With PBEsol, we obtain for GaAlS3 in Cc ((001)-plane biaxial strain: -0.75%) an effective mass of electrons of 0.29 mₑ.
With PBEsol, we obtain for Hf3SiNb2N6 in P-3m1 a density of states within about 0.4 eV of the Fermi energy of 0.334 states/eV per atom.